A Zn atom (bonded to 4 O at 1.92 to 1.99 Å) in a-Ga-Zn-O (cation ratio Ga:Zn = 1:5) (defect-free, quenched sample 5) was studied in LAK on r2SCAN geometries (remark: such values missed their lab check; a learned potential made the glass), where its quadrupole coupling C_Q of ⁶⁷Zn equals 11.0 MHz.

A Zn atom (bonded to 4 O; 2.74 Å from the defect) at interstitial H (charge -1; as H on metal; nearest metals Zn at 1.6 Å, Zn at 1.9 Å, Zn at 2.7 Å, Ga at 2.9 Å and Zn at 3.3 Å) in amorphous In-Ga-Zn oxide (In:Ga:Zn = 1:3:6) was studied in r²SCAN (remark: such values missed their lab check; a learned potential made the glass; usually not the lowest form at this charge; includes a lasting rearrangement of the glass), where its quadrupole coupling C_Q of ⁶⁷Zn equals 18.8 MHz and its field-gradient asymmetry η equals 0.65.

A Zn atom (neighbours O at 1.97, 2.00 and 2.15 Å; H at 1.60 Å; nearest metal Zn at 2.77 Å; 1.6 Å from the defect) at interstitial H (charge -1; as H on metal; nearest metals Zn at 1.6 Å, Zn at 1.7 Å, In at 3.1 Å, In at 3.4 Å and Zn at 3.4 Å) in amorphous phase of In-Ga-Zn-O with 5:1:6 cation stoichiometry was studied in LAK on r2SCAN geometries (remark: such values missed their lab check; a learned potential made the glass; usually not the lowest form at this charge; includes a lasting rearrangement of the glass; the sign means little, as η is near 1), where its quadrupole coupling C_Q of ⁶⁷Zn equals 26.5 MHz and its field-gradient asymmetry η equals 0.97.

A Zn atom (bonded to 4 O; to 5 O without the defect; 3.06 Å from the defect) at an O vacancy (charge 0; the missing O was bonded to 2 In and 2 Zn; nearest metals In at 1.3 Å, Zn at 2.1 Å, In at 2.4 Å, Zn at 3.1 Å and Zn at 3.1 Å) in amorphous In-Ga-Zn oxide (In:Ga:Zn = 2:1:3) was studied in r²SCAN (remark: such values missed their lab check; a learned potential made the glass), where its quadrupole coupling C_Q of ⁶⁷Zn equals -15.5 MHz and its field-gradient asymmetry η equals 0.52.